Simulation summary

Task: estimate the ωB97M-V/SMD//B3LYP-D4 result for the first intermediate in the aqueous cleavage of the Al-O bond of Al(OH)2(H2O)-OSi(OH)3 (a cluster model of a silicate of Al) by two HF (3 further explicit waters, etchant at 1 mol/L, its parts already together, a path on which the metal first binds the new group; at this point: with the bond whole and a new group other than water on the metal).
Answer: Al-F Wiberg bond order (new bond) 0.48